Simulation summary

We ran DFT-LDA on cubic Ba4HfZr3O12 [Im-3m] (-2% biaxial strain in the (001) plane) and found that its mean atomic volume is 13.9 Å^3/atom.

When trigonal Sc2AlN3 [P-3m1] is calculated with DFT-LDA, the mean atomic volume is 9.9 Å^3/atom.